First-principles data

Formula; Space group; Functional; Remark; Mean atomic volume [Å3/atom]
Cd4Bi3SbO14; C2/m; DFT-r2SCAN; -; 13.5
IrCo2CuAl4; R-3m; DFT-r2SCAN; doubtful: the cells may be in different spin or electronic states, so their differences needn't come from the stated change; 12.3